According to DFT (LDA), Ag substituting for Fe in epsilon-FeSi in P213 (1 in 32) (remark: doubtful: the moment doesn't fit the electron count, so bands are partly filled on this k-mesh) has a total spin magnetic moment of the cell of 4.174 Bohr magnetons and a maximum local spin moment of 0.293 Bohr magnetons.
At the DFT (r2SCAN) level, tellurium at the iodine position in Na4BrI3 in #221 (1-in-12 replacement) shows a total spin magnetic moment of the cell of 0.998 Bohr magnetons and a maximum local spin moment of 0.430 Bohr magnetons.
At the DFT-PBEsol level, mercury at the indium position (site 2 of 2) in Rb4In2S5 in #2 (1-in-8 replacement) shows a total spin magnetic moment of the cell of 1 Bohr magnetons and a maximum local spin moment of 0.176 Bohr magnetons.
According to r²SCAN+D3(BJ), a neutral gallium-site vacancy (site 3 of 6) in InGa6AsSb6 in #1 (periodic cell with 42 atoms) (remark: doubtful: the moment doesn't fit the electron count, so bands are partly filled on this k-mesh) has a total spin magnetic moment of the cell of 0.777 Bohr magnetons and a maximum local spin moment of 0.148 Bohr magnetons.
At the DFT (r2SCAN) level, a neutral scandium-site vacancy (site 2 of 2) in Sc2In3AlN6 in #25 (periodic cell with 48 atoms) (remark: doubtful: the moment doesn't fit the electron count, so bands are partly filled on this k-mesh) shows a total spin magnetic moment of the cell of 2.392 Bohr magnetons and a maximum local spin moment of 0.325 Bohr magnetons.
According to r²SCAN+rVV10, sulfur at the bromine position (next to 6 K) in CsK2Br3 in #164 (1-in-12 replacement) has a total spin magnetic moment of the cell of 1 Bohr magnetons and a maximum local spin moment of 0.858 Bohr magnetons.
At the PBEsol+D3(BJ) level, arsenic at the carbon position (site 2 of 2) in AgC2N3 in #62 (1-in-16 replacement) shows a total spin magnetic moment of the cell of 1 Bohr magnetons and a maximum local spin moment of 0.478 Bohr magnetons.
According to DFT-PBEsol, nickel at the zinc position in chalcopyrite-type ZnGeP2 (1-in-8 replacement) (remark: doubtful: the moment doesn't fit the electron count, so bands are partly filled on this k-mesh) has a total spin magnetic moment of the cell of 0.579 Bohr magnetons and a maximum local spin moment of 0.197 Bohr magnetons.
According to hybrid DFT (HSE06), a neutral Al vacancy (next to 6 Al and 6 Ta) in TaCrAlC in P-6m2 (32-atom cell) (remark: doubtful) has a total spin magnetic moment of the cell of 14.11 Bohr magnetons.
According to DFT-PBEsol, vanadium at the nickel position in L12 PtNi3 in #221 (1-in-24 replacement) (remark: doubtful: two programs disagree under PBEsol) has a total spin magnetic moment of the cell of 13.97 Bohr magnetons.
At the DFT-PBEsol level, neutral interstitial oxygen in ScCu2InO4 in #166 (periodic cell with 32 atoms) (remark: doubtful: the moment doesn't fit the electron count, so bands are partly filled on this k-mesh) shows a total spin magnetic moment of the cell of 0.876 Bohr magnetons and a maximum local spin moment of 0.175 Bohr magnetons.
According to TASK, europium at the gallium position in α-GaN (1-in-18 replacement) has a total spin magnetic moment of the cell of 6 Bohr magnetons and a maximum local spin moment of 6.018 Bohr magnetons.
At the r²SCAN+rVV10 level, a neutral iodine-site vacancy in K2LaO6I in #225 (periodic cell with 40 atoms) shows a total spin magnetic moment of the cell of 0.999 Bohr magnetons and a maximum local spin moment of 0.062 Bohr magnetons.
At the DFT-PBEsol level, copper at the germanium position in Zr3GeO8 in #121 (1-in-4 replacement) shows a total spin magnetic moment of the cell of 3 Bohr magnetons and a maximum local spin moment of 1.012 Bohr magnetons.
At the HSE06+D3(BJ) level, calcium at the molybdenum position in 2H-MoSe2 in #194 (x_Ca = 12.5%) (remark: doubtful) shows a total spin magnetic moment of the cell of 2 Bohr magnetons.
At the DFT (r2SCAN) level, chlorine at the oxygen position (4-fold site) in TiTa3O6 in #148 (1-in-24 replacement) (remark: doubtful: two programs disagree under PBEsol) shows a total spin magnetic moment of the cell of 1 Bohr magnetons.
At the HSE06+D3(BJ) level, arsenic at the selenium position (next to 3 Pt) in HfPtS2Se2 in #156 (1-in-8 replacement) (remark: doubtful) shows a total spin magnetic moment of the cell of 0.500 Bohr magnetons and a maximum local spin moment of 0.099 Bohr magnetons.
According to DFT-PBEsol, bismuth at the germanium position in Li2VGeO5 in #129 (1-in-4 replacement) has a total spin magnetic moment of the cell of 3 Bohr magnetons and a maximum local spin moment of 0.561 Bohr magnetons.
At the DSH level, yttrium at the niobium position in B-Nb2O5 (x_Y = 12.5%) shows a total spin magnetic moment of the cell of 2 Bohr magnetons and a maximum local spin moment of 0.765 Bohr magnetons.
At the DFT-PBEsol level, zirconium at the copper position in chalcopyrite CuGaTe2 in #122 (1-in-8 replacement) (remark: doubtful: the moment doesn't fit the electron count, so bands are partly filled on this k-mesh) shows a total spin magnetic moment of the cell of 1.59 Bohr magnetons and a maximum local spin moment of 0.532 Bohr magnetons.
According to vdW-DF-C09, a neutral As vacancy in zinc-blende InAs in F-43m (32-atom cell) (remark: doubtful) has a total spin magnetic moment of the cell of 0.000 Bohr magnetons and a maximum local spin moment of 0.000 Bohr magnetons.
According to r²SCAN+rVV10, chromium at the iron position in Li2FeBr4 in #65 (1-in-4 replacement) has a total spin magnetic moment of the cell of 16 Bohr magnetons and a maximum local spin moment of 3.710 Bohr magnetons.
At the MS-B86bl level, Se substituting for N (next to 1 P) in Zn2PN3 in Cmc21 (1 in 18) shows a total spin magnetic moment of the cell of 0.999 Bohr magnetons and a maximum local spin moment of 0.181 Bohr magnetons.
At the r²SCAN+rVV10 level, rhenium at the germanium position in wurtz-stannite Ag2CdGeS4 (1-in-4 replacement) shows a total spin magnetic moment of the cell of 1 Bohr magnetons and a maximum local spin moment of 0.504 Bohr magnetons.
According to r²SCAN+rVV10, tantalum at the tungsten position in K2WO3S in #2 (1-in-4 replacement) has a total spin magnetic moment of the cell of 1 Bohr magnetons and a maximum local spin moment of 0.434 Bohr magnetons.
At the r²SCAN+rVV10 level, antimony at the zinc position (site 4 of 5) in MgHg2Zn5S8 in #156 (1-in-15 replacement) shows a total spin magnetic moment of the cell of 1 Bohr magnetons and a maximum local spin moment of 0.315 Bohr magnetons.
At the r²SCAN+rVV10 level, a neutral indium-site vacancy (next to 1 In and 3 Se) in InGaSe2 in #187 (periodic cell with 48 atoms) (remark: doubtful) shows a total spin magnetic moment of the cell of 0.333 Bohr magnetons and a maximum local spin moment of 0.023 Bohr magnetons.
According to hybrid DFT (HSE06), arsenic at the tin position in a sheet of Ac2SnAt2 (1-in-7 replacement) (remark: doubtful: the k-mesh, or the interpolation on it, may be too coarse) has a total spin magnetic moment of the cell of 1 Bohr magnetons and a maximum local spin moment of 0.047 Bohr magnetons.
According to DFT (r2SCAN), selenium at the vanadium position in wakefieldite (YVO4) (1-in-6 replacement) has a total spin magnetic moment of the cell of 1 Bohr magnetons and a maximum local spin moment of 0.173 Bohr magnetons.
At the DFT-PBEsol level, sulfur at the selenium position in NaGdSe2 in #166 (x_S = 25%) shows a total spin magnetic moment of the cell of 14 Bohr magnetons and a maximum local spin moment of 6.936 Bohr magnetons.
According to r²SCAN+rVV10, oxygen at the nitrogen position in a sheet of ZrNCl (1-in-8 replacement) (remark: doubtful) has a total spin magnetic moment of the cell of 0.333 Bohr magnetons and a maximum local spin moment of 0.025 Bohr magnetons.
According to WC, a neutral H interstitial in SnGe14Si in R3m (48-atom cell) (remark: doubtful) has a total spin magnetic moment of the cell of 0.374 Bohr magnetons and a maximum local spin moment of 0.082 Bohr magnetons.